## tetragonal Nd2ReO5 (I4/m)
r2SCAN results
remark: 4f moments left out
net moment: 0.0 μB/atom

## Hg3BeTe4 (P-43m)
HSE06 results
net moment: 0.0 μB/atom

## trigonal Ba2TiSnS6 (P-3m1)
r²SCAN+rVV10 results
net moment: 0.0 μB/atom

## RbLu2ScO5 (P3m1)
r²SCAN+rVV10 results
density: 7.16 g/cm³
energy above competing phases: 59 meV/atom
cohesive energy: 6.62 eV/atom

## tetragonal LiRaSF (P4/nmm)
HSE06 results
volume: 21 Å³/atom

## K2PdP2 (Cmcm), no spin
r2SCAN results
calculated band gap: 0.0 eV

## CaBi2Te2S2 (R-3m)
rev-vdW-DF2 results
volume: 29 Å³/atom

## Li3NbO4 (P63/mmc)
r2SCAN results
net moment: 0.0 μB/atom

## stannite-type CuZn2InSe4
r²SCAN+rVV10 results
energy of formation: -0.7 eV/atom

## monoclinic Mg2CdWN4 (Pc)
r2SCAN results
density: 6.10 g/cm³
cohesive energy: 4.70 eV/atom

## tetragonal HgCdP4N8 (P-4)
r2SCAN results
net moment: 0.0 μB/atom

## rhombohedral NaSn2P2 (R-3m)
r²SCAN+rVV10 results
energy of formation: -0.3 eV/atom

## CsLiCl2 (P-4m2)
r²SCAN+rVV10 results
energy of formation: -2.2 eV/atom

## orthorhombic ThNI (thorium nitride iodide) (Pmmn)
HSE06 results
calculated least direct gap: 3.80 eV

## Cs2NaInF6 (Fm-3m)
PBE0 results
calculated band gap: 8.5 eV

## orthorhombic Cs3(OH)3·2H2O (Amm2)
r2SCAN results
calculated band gap: 4.7 eV